{"formula": "CHNH* dissociation to CH* + NH* on β-Mo2N(001) (Mo/N termination)", "xc": "r²SCAN+rVV10//rev-vdW-DF2", "remark": "the same calculation in rev-vdW-DF2 missed its lab check", "activation barrier from the adsorbed reactant [eV]": 1.74}
{"formula": "gas-phase ion-pair formation e⁻ + Ga(vinyl)3 → Ga(vinyl)2⁺ + C2H3⁻ + e⁻", "xc": "r²SCAN-D4//ωB97X-D3(BJ)", "remark": "not checked against measurements", "thermochemical threshold energy at 0 K [eV]": 9.02}